First-principles data

wurtzite AlN (space group P63mc), C on N's site next to O on N's site, charge +1, spin 1/2, about C1 symmetry
functional: PBEsol on HSE06 geometries
net spin on all the Al atoms: 0.14 electrons
net spin on all the C atoms: 0.52 electrons
net spin on all the N atoms: 0.34 electrons
net spin on all the O atoms: 0.00 electrons

α-Al2O3 (space group R-3c), La on Al's site next to interstitial Cu, charge +3, spin 1, about C1 symmetry
functional: PBEsol on HSE06 geometries
net spin on all the Al atoms: 0.01 electrons
net spin on all the Cu atoms: 0.87 electrons
net spin on all the La atoms: 0.01 electrons
net spin on all the O atoms: 1.12 electrons